{"compound": "ZrNi8Zn3", "space_group": "P3m1", "system": "Cd substituting for Zn (next to 12 Ni, 1 Zn and 3 Zr), 1 in 9", "method": "N12", "remark": "doubtful: it includes the strain energy of another functional's geometry", "substitutional energy [eV]": 0.31}
{"compound": "YNiP2(100) surface", "space_group": "I-4m2, #119", "system": "5.7 Å film", "method": "r2SCAN+rVV10", "surface energy γ [J m⁻²]": 1.91}
{"compound": "Pt2NiCu5", "space_group": "Pbam, #55", "system": "neutral copper-on-nickel antisite defect (Cu_Ni), 32-atom cell, from the pure elements", "method": "PET-OMat-S (machine-learned potential)", "defect formation energy [eV]": -0.26}
{"compound": "Mn3Sn", "space_group": "P6_3/mmc, #194", "method": "PBEsol+DMFT", "largest local d moment surviving at long times in the paramagnet [Bohr magnetons]": 2.017, "maximum short-time (τ = 0) d-shell moment [Bohr magnetons]": 2.683}
{"compound": "CaMnOS", "space_group": "Cmc2_1, #36", "method": "HISS", "remark": "not the ground state", "largest single-site spin moment (m_max) [Bohr magnetons]": 4.194}
{"compound": "YPd4Au3", "space_group": "Pmma, #51", "system": "platinum substituting for gold (Pt_Au) (site 2 of 3), 1 in 12", "method": "r2SCAN+rVV10+SOC", "remark": "doubtful: it includes the strain energy of another functional's geometry", "substitutional energy [eV]": 0.10}
{"compound": "TaMoCo4", "space_group": "C2/m, #12", "system": "neutral tantalum-on-cobalt antisite defect (Ta_Co) (site 3 of 3), 36-atom cell, from the pure elements", "method": "r2SCAN+rVV10", "remark": "doubtful: it includes the strain energy of another functional's geometry", "defect formation energy [eV]": 0.12}
{"compound": "Nb2CoAl3(10-10) surface", "space_group": "P6_3/mmc, #194", "system": "8.9 Å film", "method": "r²SCAN", "surface energy γ [J m⁻²]": 2.10}